When AlB2N3 (I-4m2) (at 3 GPa) is calculated with PBEsol, the V/N is 7 Å3/atom.
When L12 Cu3Al (Pm-3m) is calculated with LDA, the V/N is 12 Å3/atom.
We ran AM05 on cubic ordered Mg0.25Zn0.75O (P-43m) (at 8 GPa) and found that its V/N is 11 Å3/atom.
When monoclinic ordered CaIn1.5Ga0.5Te4 (Pm) (+2.4% biaxial strain parallel to (010)) is calculated with PBEsol, the V/N is 33 Å3/atom.